{"formula": "Si: the Si(001) surface with 2 P and 4 H added, structure ee3c59", "xc": "PBEsol", "energy from the start [eV]": 1.19}